Simulation summary

We ran GAM on a sheet of In8Te3Se3S2 and found that its CBM depth below vacuum is 4.1 eV.